| crystal | space group | system | lab value | functional | result |
|---|---|---|---|---|---|
| Te₅Se | P2/c | temperature: 300, bands: hse06, carriers: holes, doping: 19 | - | perturbation theory (r2SCAN) | ε_∞ used in AMSET 12.3 |
| Pt₄Ge₃Sb₂Te₃(001) surface | P1̄ | - | - | r2SCAN+rVV10 | surface formation energy 0.85 J m⁻² |
| intermetallic TiTaMo | C2/m | - | - | DFT (r2SCAN) | transport spin polarisation P_t (negative for minority spin) 0.00 %; smallest unscreened plasma frequency for any polarisation direction 3.69 eV; ω_p (maximum over directions) 4.58 eV; ρ_0λ 11.3 10⁻¹⁶ Ω m²; resistivity–mean free path product along the most favorable axis 9.2 10⁻¹⁶ Ω m²; worst-axis ρλ product 14.1 10⁻¹⁶ Ω m² |
| Fe₂O₃ (iron oxide) | C2/m | - | Fe2O3 (R-3c): bulk modulus = 227 GPa | r2SCAN+U | bulk modulus K 173 GPa |
| YAl3O6 | C2/m | - | - | DFT (r2SCAN) | net spin moment 0.00 Bohr magnetons per atom |
| CdB₄N₄ | P6̄m2 | - | - | r2SCAN+rVV10 | formation energy -1.21 eV per atom |
| HfVTe (hafnium vanadium telluride) | P4/nmm | - | - | DFT (r2SCAN) | net spin moment 0.00 Bohr magnetons per atom |
| Ni₂MnO₄ (nickel manganese oxide) | Cmmm | - | - | r2SCAN+U | net spin moment 0.43 Bohr magnetons per atom |